DFT results

Calculations on Mn2ZnC (space group P63/mmc, No. 194) with PBEsol+DMFT yield a largest lasting moment of a d shell in the paramagnet of 1.711 μB and a largest instantaneous moment of a d shell of 2.494 μB.
Calculations on VNi5As (space group P4/mmm, No. 123) with PBEsol+DMFT yield a largest lasting moment of a d shell in the paramagnet of 0.822 μB, a largest instantaneous moment of a d shell of 2.031 μB and a mass enhancement of the quasiparticles of 1.608.
With PBEsol+DMFT, we obtain for C-site N in Ti2CO (space group I41/amd, No. 141) (1 out of 8) a largest lasting moment of a d shell in the paramagnet of 0.132 μB and a largest instantaneous moment of a d shell of 1.504 μB.
Calculations on Mn substituting for Ag in SrAgO2 (space group P4/mmm) (1 in 8) with PBEsol+DMFT yield a largest lasting moment of a d shell in the paramagnet of 3.947 μB and a largest instantaneous moment of a d shell of 4.046 μB.